Calculated properties

crystal  symmetry  system  method  remark  result
pristine W(110)  -  reaction WCl5 → WCl4* + Cl* at a full inhibitor layer of acetylacetone (enol) (bound by Hacac → C5H7O2* + ½ H2; 2.7 per nm²), 1.48 nm² surface unit cell  r²SCAN+rVV10  not checked against measurements; the top may be a constrained point on the way into the layer  apparent activation energy relative to the separated reactants -0.20 eV
wurtzite AlN  P63mc  C on N's site, net spin 1 μB at charge 0 and 0 μB at charge -1  DFT (r2SCAN)  this level is far from its measurements; such barriers missed their lab check, and real ones can be far lower  Marcus barrier for hole capture in charge state -1 0.08 eV
a regular Al-O bond near the interface of amorphous Al2O3 on bixbyite In2O3(001)  -  0.4 Å into the amorphous Al2O3 from interface 1, total charge 0, reaction: Al-O + H2O → Al-OH + H-O  HISS + transition-state theory with a kT/h prefactor  one path at one site in one model; the bonds that change differ from those named; an end point may not be fully relaxed; the path dips below its start; not checked against measurements  lg(kf/s⁻¹), ZPE-corrected, at 125 °C -2.9; lg(kf/s⁻¹), ZPE-corrected, at 400 °C 3.8
scandium-doped tetragonal Hf0.5Zr0.5O2 (space group P42/nmc) with Sc on 6.25% of its cation sites and compensating vacancies on 1.56% of its O sites  -  in-plane lattice fixed to the polar phase's (111) plane at -2% biaxial strain, most stable orientation of this phase, one Hf15Zr15Sc2O63 special quasirandom structure  DFT (r2SCAN)  the same calculation in r2SCAN+rVV10 missed its lab check; the tetragonal cell is distorted, and is tetragonal only on average  ΔE vs. polar Pca21 film 13.0 meV per formula unit
amorphous Al2O3 with 7.2 OH per nm²  -  reaction MoCl5 → MoCl4* + Cl* at a full inhibitor layer of benzotriazole (bound by benzotriazole + OH* → C6H4N3* + H2O; 3.6 per nm²), less one molecule per cell,, 1.11 nm² cell  r²SCAN+rVV10  an unconfirmed saddle; one patch of a glass that a learned potential made; the slab has a lower form  Bader charge of the reacting Al atom at the transition state 2.58 e; Bader charge of the reacting O atom at the transition state -1.22 e; Bader charge of the reacting Mo atom at the transition state 2.19 e; Bader charge of the reacting Cl atom at the transition state -0.67 e
the reaction CH2NH2* → CH2NH* + H* on Al-terminated Al3Ti(110)  -  -  rev-vdW-DF2  -  N-H bond length in the transition state (breaking bond) 1.45 angstrom; imaginary frequency of the transition state (magnitude, rigid slab) 1218 1/cm; ZPE correction to Ea,fwd -0.21 eV
gaseous CHFBr  -  name: bromofluoromethyl radical  ωB97X-D3(BJ)  -  Hirshfeld atomic charge of C 0.00 e; Hirshfeld atomic charge of H 0.07 e; Hirshfeld atomic charge of F -0.07 e; Hirshfeld atomic charge of Br 0.00 e; spin population (Hirshfeld) of the carbon atom 0.68; spin population (Hirshfeld) of the hydrogen atom 0.05
Ge-Ge bond cleavage in Ge(GeH3)(OH)2-GeH3 (a cluster model of germanium) by HF2⁻ in aqueous solution  -  plus 3 explicit H2O, etchant conc. 1 M, proceeding associatively  LC-ωPBE-D3(BJ)/SMD//B3LYP-D4  this method missed its lab check  relative Gibbs energy of the pre-reactive complex (25 °C, separated reactants as zero) 18.4 kJ/mol; first transition-state free energy referenced to the reactants at infinite separation (germanium–fluorine bond formation, 25 °C) 55.0 kJ/mol; Gibbs energy of the addition intermediate at 25 °C measured from the isolated reactants 49.3 kJ/mol; free-energy change at 25 °C on going from the separated reactants to the second transition state (in which Ge–Ge breaks and H is transferred) 153.5 kJ/mol; Gibbs free energy of the product complex relative to the separated reactants at 25 °C 1.4 kJ/mol
CCHCHC* + O* → CCHCC* + OH* step on the (211) surface of Rh  -  -  optB88-vdW//rev-vdW-DF2  not checked against measurements  ΔE_rxn (species adsorbed separately) 0.57 eV
bare (110)-oriented NiAl surface  -  recoil ejection of Al from the surface, kick along the outward normal to the Al atom, which has 6 Al-Ni and 4 Al-Al bonds to the surface and is outermost, 0.92 nm² cell at 0 K  r²SCAN molecular dynamics  not checked against measurements  threshold recoil energy 6.42 eV; ratio of threshold recoil energy to frozen-atom removal energy 1.02
vacant O site near the boundary between non-crystalline Al2O3 and non-crystalline In3GaZn2O8  -  2.6 Å into the amorphous In3GaZn2O8 from interface 1, total charge +2, reaction: among the atoms of H in the O vacancy + H on a nearby anion, a step that breaks In-H, Zn-H and O-H and forms In-H and O-H  HSE06 + transition-state theory with a kT/h prefactor  one path at one site in one model; a more direct path may be much lower; not checked against measurements  lg(kf/s⁻¹), ZPE-corrected, at 125 °C -10.5; lg(kf/s⁻¹), ZPE-corrected, at 400 °C -0.7; log10 of the ZPE-corrected reverse rate constant in s⁻¹ at 125 °C -9.4; log10 of the ZPE-corrected reverse rate constant in s⁻¹ at 400 °C -0.1
gas-phase dissociative electron attachment e⁻ + Mo(NMe2)4 → Mo(NMe2)3⁻ + NMe2  -  -  ωB97M-V//ωB97X-D3(BJ)  not checked against measurements  thermochemical threshold at 0 K 2.72 eV
amorphous In-Ga-O with In:Ga = 1:5  -  Ga atom (neighbours O at 1.83, 1.85 and 1.87 Å; nearest metal Ga at 2.71 Å; 1.9 Å from the defect) with the most spin in its sphere at an O vacancy (charge +1; the missing O was bonded to 3 Ga; nearest metals Ga at 1.5 Å, Ga at 1.9 Å, Ga at 2.1 Å, Ga at 3.2 Å and Ga at 3.5 Å)  LAK on r²SCAN geometries  not checked against measurements; a learned potential made the glass; the isotropic part lacks core polarization; this form is never the stable one in HSE06  Fermi contact term of the ⁶⁹Ga nucleus 2274 MHz; smallest-magnitude principal value of the ⁶⁹Ga hyperfine tensor 2189 MHz; intermediate-magnitude ⁶⁹Ga A-tensor principal component 2191 MHz; ⁶⁹Ga HFC tensor principal value of greatest magnitude 2443 MHz
gas-phase silyl group transfer between NiCl2 and Si2H6 producing Ni(SiH3)Cl and SiH3Cl  -  -  transition-state theory with Eckart tunneling on r²SCAN-D4//ωB97X-D3(BJ) (ωB97X-V for some structures)  not checked against measurements  log10 of the high-pressure-limit rate constant (cm³ molecule⁻¹ s⁻¹) at 100 °C -16.4; log10 of the high-pressure-limit rate constant (cm³ molecule⁻¹ s⁻¹) at 200 °C -15.8; log10 of the high-pressure-limit rate constant (cm³ molecule⁻¹ s⁻¹) at 300 °C -15.3; log10 of the high-pressure-limit rate constant (cm³ molecule⁻¹ s⁻¹) at 400 °C -14.9
rutile SnO2  P42/mnm  Na on Sn's site, charge -3  hybrid DFT (HSE06)  -  on-site force constant of Na along the softest direction 5.0 eV/Å²; intermediate principal value of the onsite force-constant tensor Φii of the sodium atom 8.0 eV/Å²; on-site IFC of Na (stiffest axis) 9.5 eV/Å²
gaseous OsOCl3⁺  -  triplet, cation of: trichlorooxoosmium  B2GP-PLYP-D3(BJ)//ωB97X-D3(BJ)  the singlet is spin-contaminated, so the true gap is probably about twice this  Eel(S = 0) − Eel(S = 1) 0.17 eV
dissociative ionization of gaseous GeCl3(OAc) to GeCl3⁺ + OAc + 2e⁻ by electron impact  -  -  B2GP-PLYP-D3(BJ)//ωB97X-D3(BJ)  not checked against measurements  thermochemical threshold at 0 K 12.25 eV
(0001) LaF3  -  reaction LaI3* → La vacancy + LaI3(g) at a top La atom (originally bonded to 9 F), surface unit cell of 1.33 nm²  r²SCAN+rVV10  not checked against measurements  etch product desorption energy 6.88 eV
slab model of the tetragonal ZrO2 (001) surface (P42/nmc, free-standing, 4 cation layers)  -  Miller indices refer to a 3.6 × 3.6 × 5.2 Å cell, 2 O per 26 Å² cell on each surface replaced by 2 F each  r²SCAN+rVV10  not checked against measurements; the film left that phase as it relaxed, and what it became depends on the search  average bond length of 2-fold coordinated surface F 2.11 angstrom; ⟨q_Bader⟩ of surface F_2c -0.74 e; average bond length of 3-fold coordinated surface O 2.10 angstrom; ⟨q_Bader⟩ of surface O_3c -1.32 e
O interstitial in amorphous In-Ga-O (In:Ga = 1:2)  -  site-averaged, EF at the CBM, relative to ½O2  HISS  a learned potential made the glass; not checked against measurements, and a related check on crystals missed  defect formation energy E^f[X^q] for q = 0 0.95 eV; defect formation energy E^f[X^q] for q = -2 -2.29 eV
Pca2₁ ZrO2 with In on 6.25% and Ta on 6.25% of the cation sites  -  zero stress, single Zr28In2Ta2O64 SQS, homogeneous polarization switching via the tetragonal phase  DFT (PBEsol)  not checked against measurements  ferroelectric switching barrier 41.7 meV per formula unit; energy offset of the reversed-polarization state from the starting state, without dopant migration -1.3 meV per formula unit; Psp (half the switching charge along c) 54.0 μC/cm2
hydrolytic cleavage of the molybdenum–oxygen bond of the MoO3 model compound MoO2(OH)-OMoO2OH by H2O in an aqueous medium  -  model with 3 extra explicit waters, bond hydrolysis in pure water  LC-ωPBE-D3(BJ)/SMD//B3LYP-D4  this method missed its lab check; in ωB97M-V/SMD it lies below a neighboring minimum, so is no barrier from that side; includes the metal's uptake of water; the metal may hold too few waters; forms with a further bridge, which can be much lower, were left out  relative Gibbs free energy of the Mo–O cleavage TS at 25 °C (separated reactants = 0) 21.4 kJ/mol
gaseous CF3SF5  -  name: trifluoromethylsulfur pentafluoride  r²SCAN-D4//ωB97X-D3(BJ)  this method's mean absolute error is over its lab check's limit  vertical ionization potential 13.11 eV; adiabatic electron affinity EA_ad 1.72 eV
hexagonal Co  No. 194  -  DFT (PBEsol)  not checked against measurements  bulk Sharvin conductance per unit area in the [11-20] direction at room temperature 1.12 ×10¹⁵ S/m²